Compound & Case & Method & Remark & Result \\
\hline
CaTiO$_{3}$ (perovskite, 8 f.u.) with Y-for-Ti substitution (×2) and O vacancy (×1) & minimum-energy configuration among those examined, symmetry P1, at zero applied stress & PBEsol & not checked against measurements & lowest zone-centre optical mode frequency (39-atom cell, LO–TO splitting neglected) 71 1/cm; maximum optical phonon frequency at Γ (39-atom cell, LO–TO splitting neglected) 784 1/cm \\
a-InGaZnO$_{4}$ at a low density of 5.53 g/cm³ & Ga atom (bonded to 4 O; 3.98 Å from the defect) at an O vacancy holding two H (charge +2; as one H on metal and a hydroxyl; the missing O was bonded to 1 Ga and 2 Zn; nearest metals Ga at 2.1 Å, Zn at 2.2 Å, Zn at 2.5 Å, Zn at 3.3 Å and Ga at 3.9 Å) & HSE06 on r2SCAN geometries & such values missed their lab check; a learned potential made the glass & C_Q (e²qQ/h) of ⁷¹Ga 17.6 MHz \\
Al-terminated RuAl(100) surface with one Al atom at 2.8 Å depth replaced by Ag & - & BEEF-vdW on rescaled rev-vdW-DF2 geometries & the same calculation in rev-vdW-DF2 missed its lab check on pure metals & reaction energy ΔE for host + Ag(s) → Ag-substituted host + Al(s) 3.24 eV; energy of the impurity at this site relative to the same kind of site 5.8 Å deep (negative means more stable here) -0.34 eV \\
O-deficient monoclinic Hf$_{0.75}$Zr$_{0.25}$O$_{2}$ (P21/c) with 6.25% of O sites vacant and uncompensated & no applied stress, one SQS realization with cell contents Hf$_{24}$Zr$_{8}$O$_{60}$ & r2SCAN & not checked against measurements & shortest cell edge in the pseudocubic setting 5.106 Å; second-longest pseudocubic lattice parameter 5.197 Å; largest pseudocubic lattice parameter 5.266 Å \\